Calculated properties

Within LDA, K₃Cl₂Br (P3m1) (remark: doubtful: it includes the strain energy of another functional's geometry) is found to have an energy relative to the P-6m2 order with 38% unlike pairs of -2.012 meV/atom.